DFT results

At the r2SCAN level, FeNiSi (F-43m, #216) shows a density of 5.90 g/cm³, an energy above competing phases of 217 meV/atom, a cohesive energy of 4.83 eV/atom and a states at Fermi level of 0.45 per eV per atom.

According to r2SCAN, Zr2ON2 (Immm, #71) has a volume of 14.0 Å³/atom.

According to PBEsol, UTi (Pmma, #51) has a density of 13.66 g/cm³, an energy above competing phases of 15 meV/atom and a states at Fermi level of 1.48 per eV per atom.

According to r2SCAN, SrInRhO4 (P-1, #2) has a volume of 14.3 Å³/atom.

At the r2SCAN+rVV10 level, InTe2 (P1, #1) shows a formation energy of -0.33 eV/atom.

At the r2SCAN+rVV10 level, Ga3Br5 (C2/m) shows a volume of 32.0 Å³/atom.

At the r2SCAN+U level, Cs5Ni2Fe3O10 (I-42d, #122) shows a calculated band gap of 1.87 eV.

According to r2SCAN+U, MnFe2IrO6 (P-1, #2) has a formation energy of -1.53 eV/atom.

According to r2SCAN, ScNi4Si3 (P21/m) has a magnetic moment of 0.00 μB/atom.

According to r2SCAN+rVV10, CoHfS3 (R-3m, #166) has a volume of 20.4 Å³/atom.

At the r2SCAN+U level, Pd2VF7 (P42/mnm) shows a magnetic moment of 0.00 μB/atom.

At the r2SCAN level, Re3FeB4 (P-6m2, #187) shows a largest atomic moment of 2.97 μB, a magnetisation of 0.00 T, a size of the spin polarisation at Fermi level of 0.00 % and a lead of parallel spins over the best other order of -136 meV per magnetic atom.